| Formula | Symmetry | Case | Functional | Remark | Result |
|---|---|---|---|---|---|
| elemental silicon-I | - | (Au_{Si}–C_{Si}) defect complex, spin state with total moment 0 μB for defect charge +1 and 1 μB for defect charge 0 | r2SCAN | such values missed their lab check | emission width at 0 K (electron capture at charge +1) 0.05 eV |
| 4H-carborundum | - | H_{i}, N↑ − N↓ equivalent to 1 μB at q = 0 and 0 μB at q = -1, higher-lying local minimum at q = -1 | r2SCAN | one charge is never the lowest (negative U); such values missed their lab check | emission width at 0 K (electron capture at charge 0) 0.48 eV |
| monoclinic hafnium(IV) oxide | P2_1/c | Mo_{Hf}, spin state with total moment 0 μB for defect charge +2 and 1 μB for defect charge +1 | DD-r2SCAN | the host also self-traps holes; such values missed their lab check | emission width at 0 K (hole capture at charge +1) 0.51 eV |
| beta-trisilicon tetranitride | - | Zr_{Si}, spin state with total moment 0 μB for defect charge 0 and 1 μB for defect charge -1 | r2SCAN | such values missed their lab check | emission width at 0 K (hole capture at charge -1) 0.58 eV |